## Ti at the coincidence interface of Cu(001) with TiN(001), one solute atom per 0.83 nm², matched at 13:9 surface cells, rotated by 33.7°, TiN strained by 1.5% and 1.5%
r2SCAN results
remark: this method missed its lab check; an idealized interface, with no sites tried inside the TiN
Rice-Wang change in the work of separation per solute atom (negative if embrittling) (solute on the TiN fracture surface): 3.24 eV
change in the work of separation per area (solute on the TiN fracture surface): 0.62 J/m²

## interstitial C at the metastable form of the coincidence interface of Al-terminated θ-CuAl2(001) with N-terminated WC-type TaN(0001), 1 solute per 1.08 nm², 3:15 surface unit cell match, twist angle 15°, TaN strain 0.1% and -3.7%
PBEsol results
remark: the same calculation in r2SCAN missed its lab check; an idealized interface, with no sites tried inside the TaN; the clean interface may be only metastable; a lower structure may exist; the fracture surfaces are metastable; a lower, rearranged form isn't counted; the conductor would break within itself first
Rice-Wang change in the work of separation per solute atom (negative if embrittling) (solute on the TaN fracture surface): -0.09 eV

## O-doped Σ5 (210)[001] symmetric tilt grain boundary of bcc Mo, solute coverage of one atom per 0.89 nm²
PBEsol results
remark: only its sign in r2SCAN was checked against measurements
Rice-Wang change in the work of separation per solute atom (negative if embrittling) (solute left where the cleavage finds it): -1.52 eV

## Hf at the Σ5 (310)[001] symmetric tilt grain boundary in fcc Cu, one solute atom per 0.81 nm²
PBEsol results
remark: only its sign in r2SCAN was checked against measurements
Rice-Wang change in the work of separation per solute atom (negative if embrittling) (solute at its most stable site on either fracture surface): 1.24 eV